Calculated properties

Formula, Symmetry, System, Functional, Remark, Result
ferroelectric orthorhombic HfO2, -, "Si substituting for Hf (SiHf), net magnetization 1 μB (q = +1), 0 μB (q = 0)", r2SCAN + one-dimensional multiphonon theory with HSE06 coupling, "from an extrapolated curve; such values missed their lab check badly, and real capture can be far faster", σp(T = 300 K) for direct multiphonon capture of a hole at a defect of charge 0 1.9e-17 cm²
wurtzite GaN, P63mc, "Fe on Ga's site next to interstitial N, net spin 3 μB at charge +1 and 4 μB at charge 0, in a metastable form at charge +1", HSE06 + one-dimensional multiphonon theory, "may be a broken-symmetry spin state; other routes probably dominate; such values missed their lab check badly, and real capture can be far faster", "electron capture cross-section σn at 300 K via direct multiphonon emission, defect charge q = +1 before capture 2.9e-22 cm²; electron capture cross-section σn at 150 K via direct multiphonon emission, defect charge q = +1 before capture 2.1e-22 cm²; electron capture cross-section σn at 450 K via direct multiphonon emission, defect charge q = +1 before capture 6.3e-22 cm²; electron capture coefficient Cn at 300 K by direct multiphonon capture, initial charge state +1 7.5e-15 cm³/s; local Arrhenius activation energy of the electron-capture cross-section σn at about 300 K, trap charge +1 before capture 0.04 eV"